DFT results

trigonal Na2ThF6 (space group P-31m)
functional: DFT-PBEsol
lowest optical phonon at the zone centre (negative if imaginary): 89.21 cm⁻¹

monoclinic BiAsTe3 (space group P21/m)
functional: SevenNet-l3i5 (machine-learned potential)
lowest optical phonon at the zone centre (negative if imaginary): 26.16 cm⁻¹

monoclinic Pt2GeSi2 (space group P21/m)
functional: DFT-PBEsol
lowest optical phonon at the zone centre (negative if imaginary): 74.15 cm⁻¹

tetragonal Y5PtSe4 (space group I4/mmm)
functional: PET-OMat-S (machine-learned potential)
lowest optical phonon at the zone centre (negative if imaginary): 36.24 cm⁻¹

tetragonal LaAu2Ag2 (space group I4/mmm)
functional: PET-OMAD-S (machine-learned potential)
lowest optical phonon at the zone centre (negative if imaginary): 63.66 cm⁻¹

monoclinic ordered In0.6Ga0.4As (space group C2)
functional: DFT-PBEsol
lowest optical phonon at the zone centre (negative if imaginary): 63.72 cm⁻¹

monoclinic Sc5HfN4 (space group C2/m)
functional: MACE-MPA-0 (machine-learned potential)
lowest optical phonon at the zone centre (negative if imaginary): 130.0 cm⁻¹

rhombohedral TiCo2Al2 (space group R3m)
functional: PET-OMat-S (machine-learned potential)
lowest optical phonon at the zone centre (negative if imaginary): 66.00 cm⁻¹

tetragonal CoPt4Pd (space group P4/mmm)
functional: EAM (force field)
lowest optical phonon at the zone centre (negative if imaginary): 54.59 cm⁻¹

CoO8Cl2 (space group R-3)
functional: rVV10
lowest optical phonon at the zone centre (negative if imaginary): 103.7 cm⁻¹

hexagonal ScAgGa (space group P-62m)
functional: MACE-MPA-0 (machine-learned potential)
lowest optical phonon at the zone centre (negative if imaginary): 61.88 cm⁻¹

orthorhombic TaNb2Mo3 (space group Cmm2)
functional: DFT-PBEsol
lowest optical phonon at the zone centre (negative if imaginary): 65.92 cm⁻¹

tetragonal LaPd2GaGe (space group P4/nmm)
functional: PET-OMat-S (machine-learned potential)
lowest optical phonon at the zone centre (negative if imaginary): 58.48 cm⁻¹

monoclinic Hg3Se2Te (space group Cc)
functional: Stillinger-Weber (force field)
lowest optical phonon at the zone centre (negative if imaginary): 42.14 cm⁻¹

monoclinic HfTa6Mo2 (space group C2/m)
functional: DFT-PBEsol
lowest optical phonon at the zone centre (negative if imaginary): 65.22 cm⁻¹

trigonal Ba6PtNi (space group P-31c)
functional: DFT-PBEsol
lowest optical phonon at the zone centre (negative if imaginary): 25.77 cm⁻¹

orthorhombic Cs2PdS2 (space group Immm)
functional: SevenNet-0 (machine-learned potential)
lowest optical phonon at the zone centre (negative if imaginary): 41.18 cm⁻¹

tetragonal RuNi2Ga3 (space group P4/mmm)
functional: MACE-MPA-0 (machine-learned potential)
lowest optical phonon at the zone centre (negative if imaginary): 83.87 cm⁻¹

SrGeOSe2 (space group P212121)
functional: DFT-PBEsol
lowest optical phonon at the zone centre (negative if imaginary): 25.11 cm⁻¹

Pt5Ni4Cu (space group P4/mmm)
functional: DFT-PBEsol
lowest optical phonon at the zone centre (negative if imaginary): 46.18 cm⁻¹

orthorhombic MnFe2Co3 (space group Cmmm)
functional: MEAM (force field)
lowest optical phonon at the zone centre (negative if imaginary): 28.81 cm⁻¹

Li4SrBi2 (space group R-3m)
functional: DFT-PBEsol
lowest optical phonon at the zone centre (negative if imaginary): 47.66 cm⁻¹

cubic BaPdSn (space group P213)
functional: SevenNet-0 (machine-learned potential)
lowest optical phonon at the zone centre (negative if imaginary): 24.34 cm⁻¹

orthorhombic ZrSnSe4 (space group Cmc21)
functional: rVV10
lowest optical phonon at the zone centre (negative if imaginary): 21.44 cm⁻¹

hexagonal Ta2RuAl3 (space group P63/mmc)
functional: DFT-PBEsol
lowest optical phonon at the zone centre (negative if imaginary): 87.20 cm⁻¹

tetragonal Mg3Y2 (space group P4/mmm)
functional: MEAM (force field)
lowest optical phonon at the zone centre (negative if imaginary): 50.92 cm⁻¹

SrPt2GaAl (space group I-4m2)
functional: DFT-PBEsol
lowest optical phonon at the zone centre (negative if imaginary): 93.14 cm⁻¹

orthorhombic VPd11 (space group Cmmm)
functional: DFT-PBEsol
lowest optical phonon at the zone centre (negative if imaginary): 108.9 cm⁻¹

tetragonal Pt2CuGa (space group I4/mmm)
functional: DFT-PBEsol
lowest optical phonon at the zone centre (negative if imaginary): 86.17 cm⁻¹

rhombohedral ordered InTe0.4Se0.4S0.2 (space group R3m)
functional: SevenNet-l3i5 (machine-learned potential)
lowest optical phonon at the zone centre (negative if imaginary): 27.97 cm⁻¹

tetragonal MnFe2Ni (space group I4/mmm)
functional: DFT-PBEsol
remark: doubtful
lowest optical phonon at the zone centre (negative if imaginary): 198.0 cm⁻¹

MnTe2S6 (space group C2/m)
functional: rVV10
lowest optical phonon at the zone centre (negative if imaginary): 52.05 cm⁻¹